First-principles data

[mBEEF] tetragonal ZnCoMn2 (P4mm, no. 99), (100) plane strained biaxially by -0.75%: net magnetic moment μ = 2.25 μ_B/atom
[PBEsol] tetragonal GdTeSe2O (P4/nmm, no. 129), shear strain of +2.4% between the [100] and [001] directions: net magnetic moment μ = 1.40 μ_B/atom